Simulation summary

HfTi4N4 (space group C2/m) was studied in r2SCAN meta-GGA, where its phonon-limited resistivity at 300 K along the most conductive direction (r2SCAN) equals 51.26 μΩ-cm, its resistivity anisotropy ρ_max/ρ_min (r2SCAN) equals 1.55, its phonon-limited resistivity at 77 K from the Ziman formula (r2SCAN) equals 4.76 μΩ-cm, its phonon-limited (1/ρ)(dρ/dT) at T = 300 K from r2SCAN equals 0.440 % per K, its τ_Drude (300 K, r2SCAN) equals 7.1 fs and its ħω_p (r²SCAN) equals 3.44 eV.